First-principles data

Pt<sub>4</sub>Si(112) [P4/nmm]; DFT (r2SCAN); surface formation energy: 1.72 J/m^2